## GdYAsI₂ (P3m1)
r2SCAN+rVV10 results
DOS at EF with SOC: 0.26 per eV per atom

## hafnium manganese silicide HfMn₂Si₂ (I4/mmm)
r²SCAN results
DOS at EF with SOC: 0.37 per eV per atom
cohesive energy including spin-orbit coupling: 4.91 eV atom⁻¹

## Pd5Au6Bi (Immm)
r²SCAN results
DOS at EF with SOC: 0.33 per eV per atom

## calcium bismuth nitride Ca₄Bi₂N (I4/mmm)
r2SCAN+rVV10 results
DOS at EF with SOC: 0.42 per eV per atom

## YRh₄GaSn₂ intermetallic (R3̄m)
r²SCAN results
DOS at EF with SOC: 0.54 per eV per atom

## CoPtP (P4/nmm)
r²SCAN results
DOS at EF with SOC: 0.25 per eV per atom
cohesive energy including spin-orbit coupling: 4.79 eV atom⁻¹

## PdSb2 (Pa-3)
r²SCAN results
DOS at EF with SOC: 0.29 per eV per atom

## thallium uranium zirconium selenide Tl₂UZr₂Se₆ (C2/m)
r2SCAN+rVV10 results
DOS at EF with SOC: 0.37 per eV per atom

## La₂Pt₄CuGa₃ intermetallic (P4̄m2)
r²SCAN results
DOS at EF with SOC: 0.44 per eV per atom

## titanium nickel antimonide Ti₂NiSb₂ (P6₃/mmc)
r²SCAN results
DOS at EF with SOC: 0.44 per eV per atom

## Y₂PtAl₆ intermetallic (P3̄m1)
r²SCAN results
DOS at EF with SOC: 0.42 per eV per atom
cohesive energy including spin-orbit coupling: 4.52 eV atom⁻¹

## Ni3PdPt3 (R-3)
r²SCAN results
DOS at EF with SOC: 1.03 per eV per atom

## Y₂RhSn₄ intermetallic (Amm2)
r²SCAN results
DOS at EF with SOC: 0.46 per eV per atom

## Fe₃Pt intermetallic (R3̄m)
r²SCAN results
DOS at EF with SOC: 0.53 per eV per atom
cohesive energy including spin-orbit coupling: 4.89 eV atom⁻¹

## BaPdPtAl intermetallic (R3m)
r²SCAN results
DOS at EF with SOC: 0.41 per eV per atom

## GaSn intermetallic (Pmmn)
r²SCAN results
DOS at EF with SOC: 0.41 per eV per atom

## scandium titanium tantalum carbide ScTi₂TaC₄ (I4/mmm)
r²SCAN results
DOS at EF with SOC: 0.13 per eV per atom
cohesive energy including spin-orbit coupling: 7.27 eV atom⁻¹

## Ti4SbAsN2 (P-6m2)
r²SCAN results
DOS at EF with SOC: 0.51 per eV per atom

## hafnium iron arsenide HfFeAs (P4/nmm)
r²SCAN results
DOS at EF with SOC: 0.31 per eV per atom

## Co₃Ir₇ intermetallic (C2/m)
r²SCAN results
DOS at EF with SOC: 0.99 per eV per atom
cohesive energy including spin-orbit coupling: 5.83 eV atom⁻¹

## MnPt₆Al₅ intermetallic (C2/m)
r²SCAN results
DOS at EF with SOC: 0.27 per eV per atom
cohesive energy including spin-orbit coupling: 5.28 eV atom⁻¹

## nickel platinum selenide Ni₂PtSe₄ (P1̄)
r²SCAN results
DOS at EF with SOC: 0.53 per eV per atom

## Sr2CaLaIr (P4/mmm)
r²SCAN results
DOS at EF with SOC: 0.74 per eV per atom

## Ti8Pt3Ag (P4/mmm)
r²SCAN results
DOS at EF with SOC: 0.53 per eV per atom